Computed values

Compound & Space group & System & Theory & Remark & Result \\
\hline
GaZn$_3$Ba & I4mm, No. 107 & neutral barium vacancy defect, 25-site supercell, all Δμ = 0 relative to the elemental phases & DFT (PBEsol) & - & defect formation enthalpy ΔH$_f$ 3.02 eV \\
CrWMo$_7$ & Fmm2, No. 42 & - & HISS & doubtful: it includes the strain energy of another functional's geometry & formation energy referenced to the I4/mmm phases of Mo$_8$Cr and W$_8$Cr -3.525 meV atom⁻¹ \\
HfTa2AlC2 & P63/mmc & - & DFT (PBEsol) & - & bulk modulus B 215 GPa \\
Sn$_2$Mo$_2$Se$_7$S & Pm, No. 6 & - & PET-OMAD-S (machine-learned potential) & doubtful: it includes the strain energy of another functional's geometry & heat of formation -0.28 eV/atom \\
RuNi2Cu & R3m & - & DFT (PBEsol) & doubtful & net magnetic moment μ 0.13 Bohr magnetons per atom \\
(001) Al$_3$LaO$_6$ surface & C2/c, No. 15 & 10.9 Å thick film & DFT-LDA & doubtful: it includes the strain energy of another functional's geometry & surface energy γ 1.79 J/m² \\
SnTi$_2$Mg & P4/mmm, No. 123 & lead replacing magnesium, 25% Pb doping & r2SCAN meta-GGA & - & lattice parameter a 4.218 Å; c-axis length 4.260 Å; average distance from the dopant site to its 12 nearest neighbors 3.021 Å; ΔV$_{atom}$/V$_{atom}$ 1.659 % \\
(0001) Au$_3$V surface & P6$_3$/mmc, No. 194 & 6.9 Å thick film & r2SCAN meta-GGA & not the ground state & surface energy γ 1.00 J/m² \\
IrKS$_2$ & R3m, No. 160 & selenium replacing sulfur (site 1 of 2), sublattice concentration 1/14 & r2SCAN+D3(BJ) & - & substitution energy 0.49 eV \\
(10-10) Al$_3$PAs$_2$ surface & P6$_3$mc, No. 186 & 3.4 Å thick film & vdW-DF-cx & doubtful: it includes the strain energy of another functional's geometry & surface energy γ 0.75 J/m² \\
Ti4SnTe8 & R-3m & neutral N interstitial, 26-atom cell & HSE06 hybrid DFT & doubtful & net spin magnetic moment per cell 1 μB \\
Nb6Mo5Rh & Immm & - & OFR2 & - & density of states N(E) averaged over approximately E$_F$ ± 0.4 eV 0.599 states/eV per atom \\
Ag$_7$Pt$_3$ & Pmm2, No. 25 & - & PET-OMAD-S (machine-learned potential) & - & average volume per atom 16.0 Å3/atom \\
In$_2$NiTe$_4$ & I-4, No. 82 & - & r2SCAN meta-GGA & - & density of states N(E) averaged over approximately E$_F$ ± 0.4 eV 0.743 states/eV per atom \\
(001) Pd$_2$Mg$_4$Ca surface & P4$_2$/mnm, No. 136 & 6.6 Å thick film & HSE06 hybrid DFT & doubtful & density of states N(E) averaged over approximately E$_F$ ± 0.2 eV 0.459 states/eV per atom \\
(11-20) MoMnP$_2$ surface & P6$_3$/mmc, No. 194 & 4.8 Å thick film & DFT (PBEsol) & - & surface energy γ 2.39 J/m² \\
WZn$_2$CuO$_6$ & P1, No. 1 & neutral zinc vacancy defect (5-fold site), 30-atom supercell & PBE0 & - & calculated E$_{gap}$ (HOMO-LUMO) 2.312 eV; net spin magnetic moment per cell 1 μB; largest local magnetic moment (spin contribution) 0.768 μB \\
ScZrPtPd & - & (110) film, about 9 Å thick, with Ni for the outermost Pd & DFT-LDA & - & density of states N(E) averaged over approximately E$_F$ ± 0.2 eV 0.815 states/eV per atom \\
reznitskyite (VMgCaO$_4$F) & - & silver replacing calcium, sublattice concentration 1/4 & DFT (PBEsol) & - & net spin magnetic moment per cell 1 μB; largest local magnetic moment (spin contribution) 0.444 μB \\
VNi5 & C2/m & (110) surface, 9.4 Å film & HSE06 hybrid DFT & - & calculated band gap 0.00 eV \\
Mg2CdHgSe4 & I-42m & Sb substituting for Mg, 25% Sb & DFT (PBEsol) & - & calculated E$_{gap}$ (HOMO-LUMO) 0.000 eV \\
Al$_6$IrSi$_2$ & P-62m, No. 189 & - & DFT (PBEsol) & - & heat of formation -0.29 eV/atom \\
Ru$_3$Ta$_2$Si$_2$ & R3m, No. 160 & neutral silicon antisite on the ruthenium site (site 1 of 3), 28-atom supercell & TPSS & doubtful & net spin magnetic moment per cell 0.018 μB \\
CuLiPd$_2$Sr$_4$As$_4$ & Imm2, No. 44 & - & r2SCAN meta-GGA & - & mean interatomic distance between lithium and its 3 nearest neighbouring atoms 2.514 Å \\